Formula & Symmetry & System & Theory & Remark & Result \\
\hline
Ni2CuAl3 & P3m1 & - & mBEEF & - & cell volume per atom 12.7 Å3/atom \\
CsBe4As3 & P4/mmm & uniaxial [001] strain of -3% & PBEsol & - & m_h* (harmonic average over directions) 0.238 m₀; strain energy per atom 3.633 meV atom⁻¹; axial stress under uniaxial loading (tensile positive) -2.092 GPa \\
AgLiIn2Te4 & C2 & - & PBEsol & - & cell volume per atom 32.5 Å3/atom \\
TiFeRhGe & F-43m & with the lattice vectors of MnFeRhGe & MACE-MPA-0 (machine-learned potential) & - & aggregate compressional wave velocity V_P 6.255 km/s; transverse wave speed c_T in a polycrystalline solid 2.795 km/s; elastic Debye temperature θ_D 398.7 K \\
MnFe3PtNi & Pmm2 & - & LDA & doubtful & ΔE_f -0.04 eV per atom \\
CH4N2Te & Pnma & - & HSE06+D3 & - & effective mass of electrons 1.14 m₀ \\
AmBr2 & P21/c & - & r²SCAN & - & compression modulus 20 GPa \\
Cd3Ni4Si & P4/mmm & at 9 gigapascals & GAM & - & DOS near E_F (about ±0.2 eV) 0.411 states/eV per atom \\
RbAuF6 & R-3 & -0.5% equibiaxial strain in (0001) & r²SCAN & - & strain energy per atom 0.421 meV atom⁻¹; mean biaxial stress (tension positive) -0.289 GPa \\
SiCl3 & R-3 & at 1 gigapascals & HSEsol & - & computed minimum vertical band gap 6.391 eV; median optical excitation energy 10.99 eV \\
Nb4Mo3Ni2 & P-3m1 & uniaxial [1-100] strain of -1.5% & optB86b-vdW & - & DOS near E_F (about ±0.2 eV) 1.110 states/eV per atom \\
B7NP3As3 & R3m & - & r²SCAN & - & ΔE_f -0.17 eV per atom \\
LiAgAl2Sn2Se8 & Imm2 & - & LDA & doubtful: it includes the strain energy of another functional's geometry & ΔE_f -0.61 eV per atom \\
Ni2Co3Ru5 & Amm2 & ordered, space group Amm2, 30% unlike pairs & PBEsol & - & cell volume per atom 12.0 Å3/atom \\
Ag2TiN2 & P-3m1 & - & RPA@r2SCAN & - & ΔE_f -0.20 eV per atom \\
Nb2MoO8 & Cmm2 & +1% equibiaxial strain in (001) & GW (G0W0 from PBEsol) & - & computed minimum vertical band gap 3.020 eV \\
SrPdSb2O6 & R3 & - & PBEsol & doubtful: two programs disagree under PBEsol; without LO-TO splitting & ω_max(Γ) 631 cm^-1 \\
SrTiV2O8 & P-3m1 & - & PBEsol & doubtful & m_h* (harmonic average over directions) 2.069 m₀ \\
MnPd3Ni4 & I4/mmm & - & optB88-vdW & - & computed VBM–CBM gap 0.00 eV \\
Y4Ag2ZnGa & R-3m & - & PBEsol & - & compression modulus 73 GPa \\
Cs2Zn2BiP & P-6m2 & - & PBEsol & - & spectral reflectance at 589 nm 35.36 %; refractive index at a wavelength of 589 nm 3.458; extinction coefficient k at 589 nm 1.235; refractive index at a wavelength of 193 nm 1.166; extinction coefficient k at 193 nm 1.572 \\
In2S & C2/m & - & MACE-MPA-0 (machine-learned potential) & doubtful: it relaxed to a cell whose proportions differ from the given one's by over 8% & cell volume per atom 28.4 Å3/atom \\
MgZn3Se4 & P-43m & - & WC & - & effective mass of electrons 0.11 m₀ \\
Pb2Mg2SSe3 & P4mm & - & r²SCAN & - & m_h* (harmonic average over directions) 0.304 m₀ \\